Calculated properties

Formula & Space group & observed & Functional & Remark & Result \\
\hline
KAs(001) [P2$_1$2$_1$2$_1$]/YF$_3$(010) [Pnma] interface & - & - & r²SCAN+rVV10 with HSE06 band edges & - & valence offset (film less substrate) 7.91 eV; conduction offset (film less substrate) -1.06 eV \\
film of Ba$_4$As$_2$O(110) [I4/mmm] on CdSe(10$\bar{1}$0) [P6$_3$mc], coincidence cell 2 & - & - & r²SCAN+rVV10 & - & work of separation 0.687 J/m²; shortest distance across 2.61 Å; interface dipole -2.33 eV \\
Bi$_2$SiO$_5$(100) [Cmc2$_1$]/LaInO$_3$(110) [Pnma] interface & - & - & r²SCAN+rVV10 with HSE06 band edges & - & valence offset (film less substrate) 0.485 eV; conduction offset (film less substrate) -0.127 eV \\
Cs2PtCl6(111)/SrF2(111) interface & - & - & r²SCAN+rVV10 with HSE06 band edges & - & valence offset (film less substrate) 1.79 eV; conduction offset (film less substrate) -4.12 eV \\
film of Cu$_2$HgSiSe$_4$(110) [Pmn2$_1$] on HfZrO$_4$(101) [P$\bar{1}$] [baddeleyite (-101)] & - & - & r²SCAN+rVV10 & - & work of separation 0.548 J/m²; shortest distance across 1.95 Å; interface dipole -0.0569 eV \\
film of YSb on ZnTe(110) & - & - & r²SCAN & - & interface energy -0.598 J/m² \\
Fm-3m Cu(100) on Fd-3m LaPt2(100) & - & - & r²SCAN+rVV10 & - & work of separation 2.94 J/m²; shortest distance across 2.52 Å; contact potential 0.623 eV \\
CuGa$_3$P$_2$Se$_2$ & P$\bar{4}$m2 & - & DD-r²SCANH with spin-orbit coupling & - & excess of the least direct gap over the band gap by DD-r2SCANH 0.00 eV \\
Cd$_2$Sn$_2$Sb$_3$N(31$\bar{1}$) slab & C2 & - & r²SCAN & - & surface energy 0.4 J/m2 \\
Pm-3n W(100) on Fm-3m ScS(100) & - & - & r²SCAN+rVV10 & - & work of separation 3.31 J/m²; shortest distance across 2.45 Å; contact potential 2.13 eV \\
Fm-3m Al(111) on Fm-3m Xe(111) & - & - & r²SCAN+rVV10 with HSE06 band edges & this method failed a lab check: a barrier's change between two metals on one substrate & electron barrier 2.95 eV; hole barrier 4.02 eV \\
AlAs/ZnS0.75Te0.25 on GaAs(110) & - & - & HSE06 + spin-orbit coupling & this method failed a lab check: barrier for electrons & electron barrier from the first layer into the second -0.197 eV \\
LaInO$_3$/SrSnO$_3$ heterostructure, strained to LaInO$_3$ (001) & - & - & a dielectric-dependent hybrid + spin-orbit coupling & this method failed a lab check: barrier for electrons & electron barrier from the first layer into the second -1.49 eV \\
Imma Ca3GeO(110) on P63/mmc MoSe2(0001) & - & - & r²SCAN+rVV10 & - & work of separation 0.679 J/m²; shortest distance across 2.72 Å; interface dipole -1.57 eV \\
film of RhTe(10$\bar{1}$1) [P6$_3$/mmc] on CaF$_2$(111) [Fm$\bar{3}$m] & - & - & r²SCAN+rVV10 & this method failed a lab check: work of separation & work of separation 0.335 J/m² \\
Al(111) [Fm$\bar{3}$m]/ZrO$_2$(111) [Fm$\bar{3}$m] & - & Al on ZrO2: Schottky barrier for electrons 1.6 eV (film, internal photoemission) & r²SCAN+rVV10 with HSE06 band edges & this method failed a lab check: a barrier's change between two metals on one substrate & electron barrier 0.943 eV; hole barrier 4.05 eV \\
ZnCdSe (Zn content 56.25%)/InGaAs (In content 50%) heterostructure, strained to InP (110) & - & - & HSE06 + spin-orbit coupling & - & hole barrier from the first layer into the second -0.895 eV; computed first layer's gap 1.76 eV; computed second layer's gap 0.644 eV \\
film of CaSe(100) [Fm$\bar{3}$m] on AgSbF$_6$(100) [Ia$\bar{3}$] & - & - & r²SCAN+rVV10 & - & work of separation 0.760 J/m²; shortest distance across 2.38 Å; interface dipole -0.270 eV \\
1L-MoSe$_2$/Ti$_3$C$_2$Cl$_2$ interface & - & - & r²SCAN+rVV10 & - & unrelaxed work of separation 0.271 J/m²; spacing 3.45 Å; work function of the contact 4.53 eV; change of vacuum level on adding the sheet 0.100 eV \\
film of TiAlN$_2$(001) [P4/mmm] [rock salt (100)] on Cu$_2$O(110) [Pn$\bar{3}$m] & - & - & r²SCAN+rVV10 & this method failed a lab check: work of separation & work of separation 2.88 J/m² \\
film of RbLuO$_2$(10$\bar{1}$4) [R$\bar{3}$m] on Ta$_3$N$_5$(001) [Cmcm] & - & - & r²SCAN+rVV10 & - & work of separation 1.57 J/m²; shortest distance across 1.95 Å; interface dipole -2.53 eV \\
Th3Sb4(110)/Rb2PtCl6(110) interface & - & - & r²SCAN+rVV10 with HSE06 band edges & - & valence offset (film less substrate) 2.18 eV; conduction offset (film less substrate) -0.698 eV \\
film of PtGe$_2$(101) [Pnnm] on KCl(100) [Fm$\bar{3}$m] & - & - & r²SCAN+rVV10 & - & shortest distance across 2.88 Å; interface dipole 1.49 eV \\
interface between V(110) and Nb$_2$C(0001) & - & - & r²SCAN+rVV10 & - & work of separation 5.13 J/m²; work of adhesion (at most twice the metal's surface energy) 5.13 J/m²; contact angle 40.9 degrees; spacing 2.39 Å \\